First-principles data

According to rev-vdW-DF2, an ordered monolayer of the phosphonic acid C18H39O3P (R-PO(OH)2 → RPO3H* + ½ H2, R = octadecyl) on bare Nb(110) substrate (Γ = 3.72 molecules nm⁻², 2/cell) (remark: this kind of calculation missed its lab check) has an adlayer thickness from the outermost atom of the uncoated surface to that of the adsorbates, disregarding hydrogen of 18.5 Å. At the DFT-LDA level, zinc blende AlN with Mg on 25% of the cation sites and Sn on 25% of the cation sites (stress-free, one quasi-random Al24Mg12Sn12N48 cell) (remark: not checked against measurements) shows an a-axis length of 4.554 Å.